Calculated properties

Task: estimate the r2SCAN result for Ti3AgAu2Al3 in Cmcm.
Answer: net spin moment 0.07 μB per atom

Task: estimate the r2SCAN+rVV10 result for Sr6Ga2As2Se5 in R-3m.
Answer: shear modulus 33 GPa and elastic modulus 81 GPa

Q: What does r2SCAN+rVV10 give for TaVS4 in Pmc2_1?
A: The sliding barrier ΔE_slide is 1.51 meV Å⁻² and the sliding energy barrier (higher value if there are two interlayer gaps) is 1.51 meV Å⁻².

Task: estimate the r2SCAN+rVV10 result for CaHg3Cd3O6(OH)Cl in C2/m.
Answer: net spin moment 0.00 μB per atom